DFT results

1. SrTiAsO (#186): r²SCAN dNN(Ti–O) 1.80 Å, dNN(Sr–O) 2.55 Å, dNN(Ti–As) 2.56 Å
2. Cs2LiInBi2 (Ibam): r2SCAN+rVV10 dNN(In–Bi) 2.99 Å, dNN(Li–Bi) 3.06 Å, dNN(Cs–Bi) 3.85 Å
3. Y6In2N (#225): r²SCAN dNN(Y–N) 2.37 Å, dNN(Y–In) 3.44 Å
4. La2OsRhAs2O2 (#115): r²SCAN dNN(La–O) 2.38 Å, dNN(Os–As) 2.44 Å, dNN(Rh–As) 2.44 Å
5. C5H9NO2 (#19): r2SCAN+rVV10 dNN(H–N) 1.02 Å, dNN(C–H) 1.09 Å, dNN(C–O) 1.24 Å
6. SbPSe3 (#62): r2SCAN+rVV10 dNN(P–Se) 2.43 Å, dNN(Sb–Se) 2.62 Å
7. Nb2FeIn (#123): r²SCAN dNN(Nb–Fe) 2.64 Å, shortest In–In distance 2.96 Å
8. tetragonal tungsten bronze Ba3TiTa4O15 (#127): r²SCAN dNN(Ta–O) 1.90 Å, dNN(Ti–O) 1.96 Å, dNN(Ba–O) 2.78 Å
9. BaLa2Co3O9 (#8): r2SCAN+U dNN(Co–O) 1.85 Å, dNN(La–O) 2.52 Å, dNN(Ba–O) 2.65 Å
10. Cs8Au4HBr3 (R-3m): r2SCAN+rVV10 dNN(Cs–H) 3.42 Å, dNN(Cs–Au) 3.55 Å, dNN(Cs–Br) 3.56 Å
11. Li2AgIrF8 (#65): r²SCAN dNN(Ir–F) 1.91 Å, dNN(Li–F) 1.96 Å, dNN(Ag–F) 2.04 Å
12. FePd8Ga2 (#12): r²SCAN dNN(Pd–Ga) 2.48 Å, dNN(Fe–Pd) 2.55 Å